Computed values

Calculations on the etch step (*O)SiF3 + CH3F(g) → *OCH3 + SiF4(g) (CH3F breaking the last Si-O back bond; once the site has reacted with 1 HF) on amorphous SiO2 with 4.1 F per nm² (at the Si that starts bonded to F at 1.56, F at 1.57, F at 1.57 and O at 1.61 Å, whose 1.61 Å bond breaks, 1.45 nm² cell) with rev-vdW-DF2//r2SCAN+rVV10 (remark: not checked against measurements; one patch of a glass that a learned potential made; one site of one small amorphous model; the surface is metastable, as it has a lower form) yield an adsorption energy E_ads before reaction (negative = exothermic) of -0.13 eV, an energy of reaction for infinitely separated reactants and products of -0.09 eV, an E(separated products) − E(separated reactants) at the best site found of -0.33 eV and a reaction energy from separated reactants to adsorbed products of -0.41 eV.
Calculations on the etch step (*Si)2SiF2 + H2O(g) → (*Si)SiF2(OH) + *SiH (H2O breaking the Si-Si back bond; once the site has reacted with 1 HF) on Si(100)-(2×1), with one H on each dimer atom (1.18 nm² cell) with r2SCAN+rVV10 (remark: not checked against measurements) yield an E_ads before reaction (negative = bound) of -0.26 eV and a reaction energy from the separated reactants to the product of -0.87 eV.